DFT results

Crystal	Case	Method	Remark	Bond length d(Mo-H) [Å]	Length of the shortest molybdenum–molybdenum bond [Å]	Largest bond length d(Mo–Mo) [Å]	d(Mo–Si_ads) [Å]
clean (110) surface of molybdenum	surface Mo atom (bonded to H and 10 Mo, and to Si of the adsorbate; level with the adsorbate-free surface's top heavy atom) beside the adsorbed product of the step SiHMe3 → SiMe3* + H*, θ = 0.89 nm⁻²	r2SCAN+rVV10	the product may have lower forms	2.03	2.69	3.16	2.62